Calculated properties

When Al1 As5 Ga3 In2 Sb1 (Cm, #8) is calculated with PET-OMat-S (machine-learned potential), the enthalpy of formation is -0.24 eV atom⁻¹.
When Au1 Pt1 (P4/mmm, #123) is calculated with PBE (remark: doubtful: it includes the strain energy of another functional's geometry), the enthalpy of formation is 0.05 eV atom⁻¹.
When a two-dimensional (2D) nanosheet of S6 Sc1 Ta1 (Pm, #6) (1-layer slab) is calculated with SevenNet-l3i5+D3(BJ) (machine-learned potential), the enthalpy of formation is -1.07 eV atom⁻¹.
When C2 Ge3 Si3 Sn2 (R3m, #160) is calculated with LDA, the enthalpy of formation is 0.48 eV atom⁻¹.
When Hf4Ti2C3N3 (C2/m) is calculated with PBEsol, the enthalpy of formation is -1.50 eV atom⁻¹.
When Al3GaP2As2 (Pm) is calculated with PBEsol, the enthalpy of formation is -0.47 eV atom⁻¹.
We ran MACE-MPA-0 (machine-learned potential) on a two-dimensional (2D) nanosheet of vanadium diselenide (P-3m1, #164) (1-layer slab) (remark: doubtful: it includes the strain energy of another functional's geometry) and found that its enthalpy of formation is -0.69 eV atom⁻¹.
When rock-salt RbF (Fm-3m) is calculated with r²SCAN, the enthalpy of formation is -2.88 eV atom⁻¹. Experimentally, RbF (Fm-3m) has a formation enthalpy of -2.89 eV/atom (298 K).
We ran SevenNet-l3i5 (machine-learned potential) on Au5 In1 Sn6 (C2/m, #12) and found that its enthalpy of formation is -0.15 eV atom⁻¹.
We ran PBEsol on Co3 Pb2 Sn1 Th3 (Amm2, #38) and found that its enthalpy of formation is -0.40 eV atom⁻¹.
We ran PBE on C2 Ga1 Pb1 Y6 (P4/mmm, #123) (remark: doubtful: it includes the strain energy of another functional's geometry) and found that its enthalpy of formation is -0.58 eV atom⁻¹.
We ran PBE on C2 Hf4 N3 Zr1 (Imm2, #44) and found that its enthalpy of formation is -1.50 eV atom⁻¹.
When Au1 Cu2 Sc3 Si3 (Amm2, #38) is calculated with r²SCAN (remark: doubtful: it includes the strain energy of another functional's geometry), the enthalpy of formation is -0.73 eV atom⁻¹.
We ran PET-OMat-S (machine-learned potential) on NiAs-type nickel bismuthide and found that its enthalpy of formation is -0.01 eV atom⁻¹. In the lab, it shows a formation enthalpy of -7.8 kJ/mol.
When Ge3 Si2 Sn1 (I-4m2, #119) is calculated with PBE (remark: doubtful: it includes the strain energy of another functional's geometry), the enthalpy of formation is 0.09 eV atom⁻¹.
When Al1 In1 N3 Y1 (Cm, #8) is calculated with LDA (remark: doubtful: it includes the strain energy of another functional's geometry), the enthalpy of formation is -1.15 eV atom⁻¹.
We ran PW91 on Cs1 K1 O6 S2 Zn1 (R3m, #160) and found that its enthalpy of formation is -1.59 eV atom⁻¹.
When Na2MnCl4 (Pbam) is calculated with PBE, the enthalpy of formation is -1.54 eV atom⁻¹.
When Hf1 Si2 Zr1 (P21/m, #11) is calculated with PBE, the enthalpy of formation is -0.88 eV atom⁻¹.
When Ba1 Cl1 F2 I1 Pb1 (Pm, #6) is calculated with PBEsol, the enthalpy of formation is -2.42 eV atom⁻¹.
When As8 B5 Sc3 (Pm, #6) is calculated with PET-OMat-S (machine-learned potential), the enthalpy of formation is -0.17 eV atom⁻¹.
When Be1 Ga2 Ti3 (P-3m1, #164) is calculated with PBEsol, the enthalpy of formation is -0.28 eV atom⁻¹.
When YScIn2N4 (R-3m) is calculated with PBEsol, the enthalpy of formation is -0.90 eV atom⁻¹.
When As2 Ga3 N1 (Imm2, #44) is calculated with PET-MAD-S 1.6 (machine-learned potential), the enthalpy of formation is -0.32 eV atom⁻¹.